chalcopyrite ZnSnAs2 [I-42d], point defect Be_Zn, substitution level 1/8 by PET-OMat-S (machine-learned potential) -> substitution energy E_sub 0.13 eV
hexagonal AgCu6In [P-6m2], point defect Pd_Cu (site 1 of 2), substitution level 1/18 by r2SCAN+D3(BJ) -> N(E) within ~0.4 eV of EF 0.263 states/eV per atom
cubic Ba6Sr2Pd [Fm-3m], point defect V_Sr (q = 0), 36-atom supercell by r2SCAN (remark: doubtful: the moment doesn't fit the electron count, so bands are partly filled on this k-mesh) -> net spin magnetisation per cell 3.743 μB, maximum spin magnetic moment on a single atom 0.123 μB
orthorhombic GaAl5Sb6 [Pmm2] by LDA -> calculated max. energy gap near EF 0.848 eV, calculated HOMO-LUMO gap 0.848 eV
tetragonal InBi [P4/nmm], point defect Ge_In, substitution level 1/16 by LDA -> N(E) within ~0.4 eV of EF 0.358 states/eV per atom
tetragonal HfTiZr6Pd4 [I4mm] by r2SCAN-L -> volume 19.6 Å3/atom
monoclinic Cd2Hg4ZnTe7 [Cm], point defect Sb_Te (site 4 of 7), substitution level 1/21 by r2SCAN -> lattice parameter a 7.953 Å, cell parameter along the b axis 4.591 Å, unit-cell edge length c 26.48 Å, mean dopant–neighbour distance over the 4 closest atoms 2.702 Å, volume change per atom -0.148 %
cubic Ba2ScHfO6 [Fm-3m], point defect V_O (q = 0), 30-atom cell, μi = μi(pure element) by r2SCAN -> defect formation enthalpy ΔHf 0.43 eV
tetragonal BaPdN [P42/mmc], point defect H_i (q = 0), 24-atom cell, μi = μi(pure element) by PBEsol -> defect formation enthalpy ΔHf 0.15 eV
monoclinic InGa3Al3N7 [Cm] by PBEsol -> harmonic average of the effective mass of holes over crystal directions 0.710 m0, energy of mixing ΔE_mix (reference states: In4Al3N7 and Ga4Al3N7, both in space group Imm2) 12.32 meV per atom
LaYSbO2 [I4mm] by BEEF-vdW -> N(E) within ~0.4 eV of EF 0.167 states/eV per atom
In6N5As [Cm], neutral N vacancy (site 3 of 3), 36-atom cell by r2SCAN -> average outward displacement of the defect's nearest neighbors 0.041 Å, maximum atomic displacement in the host lattice 0.286 Å